Calculations on the Ta-H pair (Ta_Hf–H_i) in o-hafnia [Pca2_1, orthorhombic] (charge -1, spin 1/2, about C1 symmetry, nucleus: Hf with 7 O at 2.04 to 2.25 Å, 3.4 Å from the atom with the most spin) with r2SCAN on HSE06 geometries (remark: hardly checked against measurements for such a metal; the electron may be partly the host's own; the isotropic part lacks core polarization) yield a Hf-177 isotropic HFCC of 19.4 MHz and a ¹⁷⁷Hf anisotropic hyperfine parameter b (A∥ = a + 2b) of -0.57 MHz.